Simulation summary

According to r²SCAN+rVV10, tetragonal (P42/nmc) Hf0.5Zr0.5O2 with Si on 6.25% of the cation sites (clamped to the polar phase's (111) plane at +2% biaxial strain, in its own lowest orientation, one quasi-random Hf15Zr15Si2O64 cell) (remark: the tetragonal cell is distorted, and is tetragonal only on average) has an average Born effective charge of Si of 3.80 e, an average Born effective charge of Hf of 5.21 e, an average Born effective charge of Zr of 5.32 e and an average Born effective charge of O of -2.59 e.
At the r²SCAN+rVV10 level, Pca21-phase HfO2 with Si on 6.25% of cation sites, the Si dopants taking adjacent cation planes normal to the polar phase's c axis in succession (Hf30Si2O64 periodic cell, no epitaxial constraint, relaxed lattice) shows an average Born effective charge of Si of 3.98 e, an average Born effective charge of Hf of 5.17 e and an average Born effective charge of O of -2.55 e.
At the r²SCAN+rVV10 level, Si-doped tetragonal HfO2 (P42/nmc) with 9.38% of the cation sites substituted (σ = 0, single SQS configuration, Hf29Si3O64) (remark: the tetragonal cell is distorted, and is tetragonal only on average) shows an average Born effective charge of Si of 3.90 e, an average Born effective charge of Hf of 5.20 e and an average Born effective charge of O of -2.54 e.
At the r²SCAN+rVV10 level, Si:HfO2, tetragonal P42/nmc, 12.5% cation-site substitution, dopants ordered into adjacent cation planes in turn perpendicular to the polar-phase b axis (Hf28Si4O64 periodic cell, no epitaxial constraint, relaxed lattice) shows an average Born effective charge of Si of 3.90 e, an average Born effective charge of Hf of 5.23 e and an average Born effective charge of O of -2.53 e.